{"formula": "gaseous In(NHMe)", "case": "name: (methylamido)indium", "xc": "CCSD(T)//ωB97X-D3(BJ)", "remark": "not checked against measurements; more diffuse functions might bind the anion more", "adiabatic electron affinity [eV]": 0.10, "anion vertical detachment energy [eV]": 0.09}